Computed values

the breakup of surface-bound Ru(PF$_3$) into surface-bound Ru and PF$_3$ fragments on (0001)-oriented ruthenium predosed with phosphorus to a surface density of 5.9 atoms/nm² (lateral cell area: 1.02 nm²) was studied in RPBE//rev-vdW-DF2 (remark: the surface itself rearranges; an adsorbed state may be short-lived; the barrier may be too low, as DFT didn't follow the whole path), where its reverse barrier height, E$_b$,rev, from products at infinite separation on the surface equals 0.64 eV.
Within optB88-vdW//rev-vdW-DF2, the loss of one H atom from adsorbed NH$_3$ to the Rh(111) surface, leaving NH$_2$* and H*, at a nitrogen precoverage of 6.0 atoms per nm² (lateral cell area: 1.01 nm²) (remark: the same calculation in rev-vdW-DF2 missed its lab check on clean surfaces' barriers; the layer rearranges into a lower form than its reference; the layer has a lower arrangement that the search missed) is found to have a reverse barrier height, E$_b$,rev, from products at infinite separation on the surface of 1.06 eV.
the reaction CoCp(CO)2* → Co(cyclo[CCHCHCHCH])(CO)2* + H* on Si-terminated CoSi2(111) precovered with 1.3 Co(Cp) per nm² (lateral cell area: 1.49 nm²) was studied in optB88-vdW//rev-vdW-DF2 (remark: the same calculation in rev-vdW-DF2 missed its lab check on clean surfaces' barriers), where its reverse barrier height, E$_b$,rev, from products at infinite separation on the surface equals 0.96 eV and its apparent activation energy relative to the gas-phase reactant equals -0.38 eV.
Within r²SCAN+rVV10//rev-vdW-DF2, the dissociation step CH$_2$CHC(ad) → CH$_2$(ad) + CHC(ad) on Co/Si-terminated CoSi(100) precovered with 15.4 × 10¹⁴ Si atoms/cm² (lateral cell area: 1.17 nm²) (remark: the same calculation in rev-vdW-DF2 missed its lab check on clean surfaces' barriers; the surface itself rearranges; the barrier may be too high, as the path starts above the reactants' lowest state; the slab's lower magnetic state isn't used) is found to have a reverse barrier height, E$_b$,rev, from products at infinite separation on the surface of 2.76 eV.
dissociation of adsorbed HF into F* and H* on Mo(110) at a F precoverage of 7.1 nm⁻² (lateral cell area: 1.12 nm²) was studied in optB88-vdW//rev-vdW-DF2 (remark: the same calculation in rev-vdW-DF2 missed its lab check on clean surfaces' barriers; the layer rearranges into a higher form than its reference, and a lower one may exist), where its reverse barrier height, E$_b$,rev, from products at infinite separation on the surface equals 1.67 eV.
IrF(ads) → Ir(ads) + F(ads) on O-covered Ir(211) (11.0 O atoms/nm²) (lateral cell area: 1.09 nm²) was studied in rev-vdW-DF2 (remark: this method missed its lab check on clean surfaces' barriers; the layer rearranges into a higher form than its reference, and a lower one may exist; an adsorbed state may be short-lived; the barrier may be too high, as the path starts above the reactants' lowest state; the search may have missed a lower arrangement of the layer), where its reverse barrier height, E$_b$,rev, from products at infinite separation on the surface equals 0.35 eV.
the reaction AlH(CH3)2* → AlH(CH3)* + CH3* on Al/Ni-terminated NiAl(110) precovered with 8.5 CO per nm² (lateral cell area: 0.94 nm²) was studied in optB88-vdW//rev-vdW-DF2 (remark: the same calculation in rev-vdW-DF2 missed its lab check on clean surfaces' barriers; the layer rearranges into a higher form than its reference, and a lower one may exist), where its reverse barrier height, E$_b$,rev, from products at infinite separation on the surface equals 0.32 eV.
the reaction MoCl* → Mo* + Cl* on Si-terminated tetragonal MoSi2(112) precovered with 7.3 Si per nm² (lateral cell area: 1.24 nm²) was studied in rev-vdW-DF2 (remark: this method missed its lab check on clean surfaces' barriers; the surface itself rearranges; the layer rearranges into a lower form than its reference; the saddle has no imaginary mode on a rigid slab; the layer rearranges into a higher form than its reference, and a lower one may exist; the search may have missed a lower arrangement of the layer; the products may have a lower form, or attract), where its reverse barrier height, E$_b$,rev, from products at infinite separation on the surface equals 0.12 eV.
Within RPBE//rev-vdW-DF2, RuCl(CO)* → RuCl* + CO* on I-precovered, Al-terminated RuAl(100) (5.6 I/nm²) (lateral cell area: 1.07 nm²) (remark: the surface itself rearranges; the barrier may be too high, as the path starts above the reactants' lowest state; the saddle has no imaginary mode on a rigid slab) is found to have a reverse barrier height, E$_b$,rev, from products at infinite separation on the surface of 0.80 eV.
Within optB88-vdW//rev-vdW-DF2, the reaction Al(N(CH3)2)2* → Al(N(CH3)2)* + N(CH3)2* on Al-terminated θ-CuAl2(001) precovered with 13.7 O per nm² (lateral cell area: 1.46 nm²) (remark: the same calculation in rev-vdW-DF2 missed its lab check on clean surfaces' barriers; the surface itself rearranges; the layer rearranges into a lower form than its reference; the layer has a lower arrangement that the search missed; the saddle has no imaginary mode on a rigid slab; may include a further rebuilding of the surface) is found to have a reverse barrier height, E$_b$,rev, from products at infinite separation on the surface of 0.70 eV.
the reaction C2H4* → CH2CH* + H* on Al/Sc-terminated Al3Sc(111) precovered with 13.8 N per nm² (1.16 nm² cell) was studied in optB88-vdW//rev-vdW-DF2 (remark: the same calculation in rev-vdW-DF2 missed its lab check on clean surfaces' barriers; the surface itself rearranges; the layer rearranges into a higher form than its reference, and a lower one may exist; the layer rearranges into a lower form than its reference; the layer has a lower arrangement that the search missed; the barrier may be too high, as the path starts above the reactants' lowest state; counts from the reactant's rearranged layer; the top may be too high, as its layer is in a higher form than the reactant's; the layer is metastable), where its reverse barrier height, E$_b$,rev, from products at infinite separation on the surface equals 2.36 eV.
the reaction dmap* → CH3N(CH3)CH2C(CH3)O* + H* on Ni/Si-terminated NiSi(111) precovered with 10.4 O per nm² (1.16 nm² cell, dmap: 1-dimethylamino-2-propoxide) was studied in r²SCAN+rVV10//rev-vdW-DF2 (remark: the same calculation in rev-vdW-DF2 missed its lab check on clean surfaces' barriers; the surface itself rearranges; the layer rearranges into a lower form than its reference; the layer has a lower arrangement that the search missed; the search may have missed a lower arrangement of the layer; may include a further rebuilding of the surface), where its reverse barrier height, E$_b$,rev, from products at infinite separation on the surface equals 1.94 eV.
Within r²SCAN+rVV10//rev-vdW-DF2, the reaction Si2H6* → 2 SiH3* on Si-terminated C54-TiSi2(111) precovered with 3.7 N(CH3)2 per nm² (lateral cell area: 1.36 nm²) (remark: the same calculation in rev-vdW-DF2 missed its lab check on clean surfaces' barriers; the layer rearranges into a higher form than its reference, and a lower one may exist) is found to have a reverse barrier height, E$_b$,rev, from products at infinite separation on the surface of 0.89 eV and an apparent activation energy relative to the gas-phase reactant of 0.44 eV.